an O vacancy near the interface of SiO2 on the polar faces of 4H-SiC (model 4), 3.3 Å into the amorphous SiO2 from interface 1, the Si face, (0001), of 4H-SiC against SiO2, total charge 0, reaction: Si-Si + a free H atom → Si• + H-Si, or a bridge of H by RPBE (remark: one path at one site in one model; may include a change elsewhere in the stack; a doubtful saddle; no saddle lies above both ends; not checked against measurements) → energy of the transition state relative to the neutral site alone and a free H atom 0.14 eV
a regular Si-O bond near the interface of amorphous Al2O3 on amorphous SiO2, 0.4 Å into the amorphous Al2O3 from interface 1, total charge 0, reaction: among the atoms of Si-O + a free H atom, a step that breaks Al-O, Al-O and Al-O and forms Al-O and O-H by HSE06 (remark: one path at one site in one model; a more direct path may be much lower; not checked against measurements) → energy of the transition state relative to the neutral site alone and a free H atom 1.70 eV